DFT results

amorphous HfO₂ film surface with an areal OH density of 6.7/nm², HfCl4 adsorbed on a full inhibitor layer of butyltrihydroxysilane (bound by Si(nBu)(OH)3 + OH* → SiC4H11O3* + H2O; 4.2 per nm²), 1.19 nm² cell by optB88-vdW//r²SCAN+rVV10 (remark: not checked against measurements; includes a rearrangement of the surface; one patch of a glass that a learned potential made; the reference layer relaxed to a lower form) => molecular adsorption energy (negative if bound) -0.70 eV
W native oxide, modeled as a-WO₃ with 4.1 OH/nm², reaction O-H* + HfCl4 → O-HfCl3* + HCl at a full inhibitor layer of 3-hexyne (bound by hexyne + H* → C6H11*; 2.7 per nm²), less one molecule per cell,, 1.46 nm² cell, gas at 10 Pa by transition-state theory on optB88-vdW//r²SCAN+rVV10 (remark: not checked against measurements; one patch of a glass that a learned potential made; with estimated vibrations) => log10 of the net rate per site in s⁻¹, ignoring competing reactions (150 °C) 4.1, log10 of the net rate per site in s⁻¹, ignoring competing reactions (250 °C) 3.9, log10 of the net rate per site in s⁻¹, ignoring competing reactions (350 °C) 3.5
NiSi(010) without adsorbates, in the Pnma convention that takes b as the shortest axis, reaction RuCp2 → Ru(C5H5)* + C5H5* (RuCp2 = bis(cyclopentadienyl)ruthenium), 1.13 nm² cell by r²SCAN+rVV10 (remark: a structure isn't fully relaxed; crowded by its periodic images; the slab has a lower form) => Bader charge of the reacting Ru atom at the transition state -0.12 e
bare TiN(100), reaction [C2H6N]* + RuCpEt(CO)2 → [C2H6N]Ru(C5H5)Et(CO)* + CO (RuCpEt(CO)2 = dicarbonyl(cyclopentadienyl)(ethyl)ruthenium) at a full inhibitor layer of bis(dimethylamino)dimethylsilane (bound by SiMe2(NMe2)2 → SiC4H12N* + C2H6N*; 1.1 per nm²), 1.78 nm² cell, gas at 10 Pa by transition-state theory on r²SCAN+rVV10 (remark: not checked against measurements; an unconfirmed saddle; its electronic state is in doubt; with estimated vibrations) => log10 of the prefactor of the reaction from the adsorbed state in s⁻¹ (250 °C) 13.1, log10 of the rate constant of the reaction from the adsorbed state in s⁻¹ (250 °C) -11.5
OH-terminated wz-CoO(0001), 5.7 bridge-bonded OH per nm², a model for cobalt's native oxide, reaction O-H* + Ru(tmm)(CO)3 → O-Ru(CO)3(tmm·H)* (Ru(tmm)(CO)3 = tricarbonyl(trimethylenemethane)ruthenium) at a full inhibitor layer of butanethiol (bound by BuSH + OH* → C4H9S* + H2O; 5.7 per nm²), less one molecule per cell,, 1.40 nm² cell by HSE06-D3(BJ)//r²SCAN+rVV10 (remark: not checked against measurements; a higher saddle may lie on the way; from a constrained structure, not a true saddle) => transition-state energy (relative to the separated reactants) 2.82 eV, activation barrier (from the adsorbed state) 3.28 eV, shift of the transition-state energy by the inhibitor (inhibited less uninhibited surface, each at its best site) 2.45 eV
uncovered cubic TaN(100) in a distorted form, inhibitor layer of trimethoxy(propyl)silane (bound by Si(nPr)(OMe)3 → SiC6H15O3* + ½ H2), 1.54 nm² cell, 0.6 molecules per nm² by r²SCAN+rVV10 (remark: its electronic state is in doubt) => work function 2.75 eV
Si₀.₅Ge₀.₅(100) with OH on each dimer's Si and H on its Ge, on alternate sides of the row, reaction MoO2Cl2 → MoOCl2(H)* + O* (in which the surface's Si-Ge bond parts, with what it took from the surface in brackets, with further changes of bonds), 1.22 nm² cell by rev-vdW-DF2//r²SCAN+rVV10 (remark: not checked against measurements; one random arrangement of the alloy; other bonds change too) => reaction energy (from the separated reactants to the adsorbed products) -1.35 eV
Ru(0001) (clean surface), reaction Al(iBu)3 → Al(iBu)2* + iBu* (Al(iBu)3 = triisobutylaluminium) at a full inhibitor layer of aniline (bound by aniline → C6H6N* + ½ H2; 1.9 per nm²), 1.57 nm² cell by r²SCAN+rVV10 (remark: an unconfirmed saddle) => reacting Al-C distance at the transition state 2.97 Å, reacting Al-Ru distance at the transition state 2.46 Å, reacting C-Ru distance at the transition state 2.26 Å
non-crystalline Si₃N₄ with 4.3 surface NH₂ and 4.3 surface NH per square nanometer, MoCl5 adsorbed on a full inhibitor layer of phenol (bound by phenol → C6H5O* + H*; 1.7 per nm²), 1.16 nm² cell by transition-state theory on r²SCAN+rVV10 (remark: not checked against measurements; one patch of a glass that a learned potential made; the slab has a lower form; with estimated vibrations) => Arrhenius activation energy of molecular desorption (400 °C) 1.56 eV, log10 of the prefactor of molecular desorption in s⁻¹ (400 °C) 19.2, log10 of the rate constant of molecular desorption in s⁻¹ (250 °C) 4.2, log10 of the rate constant of molecular desorption in s⁻¹ (400 °C) 7.5, log10 of the rate constant of molecular desorption in s⁻¹ (550 °C) 9.7
bare Rh(111), reaction Hf(NMe2)4 → Hf(NMe2)3* + NMe2* (Hf(NMe2)4 = tetrakis(dimethylamido)hafnium) at a full inhibitor layer of butanethiol (bound by BuSH → C4H9S* + ½ H2; 7.0 per nm²), less one molecule per cell,, 0.99 nm² cell, gas at 10 Pa by transition-state theory on r²SCAN+rVV10 (remark: not checked against measurements; a surface atom is drawn up, over an unknown barrier; from a constrained structure, not a true saddle; r2SCAN+rVV10's magnetism here may be an artefact; the reference layer relaxed to a lower form; with estimated vibrations) => log10 of the prefactor of the reaction from the adsorbed state in s⁻¹ (250 °C) 8.5, log10 of the rate constant of the reaction from the adsorbed state in s⁻¹ (250 °C) -47.7
Cu(111) (clean surface), reaction C2H5S* → C2H4 + SH* at a full inhibitor layer of ethanethiol (bound by EtSH → C2H5S* + ½ H2; 6.1 per nm²), 1.48 nm² cell by transition-state theory on optB88-vdW//r²SCAN+rVV10 (remark: r2SCAN+rVV10 missed its lab check on layers' densities and losses; a lower path may exist; with estimated vibrations) => Arrhenius activation energy of the forward reaction (250 °C) 1.54 eV, log10 of the rate constant of the forward reaction in s⁻¹ (250 °C) -1.5, log10 of the reverse rate constant in s⁻¹ (250 °C) 7.2
amorphous SiO2 with 4.1 OH per nm², reaction O-[C3H9Si]* + Al(iBu)3 → O-Al(iBu)2* + [C3H9Si]iBu (Al(iBu)3 = triisobutylaluminium) at a full inhibitor layer of (dimethylamino)trimethylsilane (bound by SiMe3(NMe2) + H* → SiC3H9* + C2H7N; 2.8 per nm²), less one molecule per cell,, 1.45 nm² cell by rev-vdW-DF2//r²SCAN+rVV10 (remark: not checked against measurements; includes a rearrangement of the surface; one patch of a glass that a learned potential made; the slab has a lower form) => reaction energy (from the separated reactants to the adsorbed products) -0.74 eV, reaction energy (from the separated reactants to the separated products) -0.98 eV